First-principles data

crystal  symmetry  functional  phonon-limited resistivity at 300 K [μΩ cm]
Ni2Be3Si  R-3m  GGA-PBEsol  11.7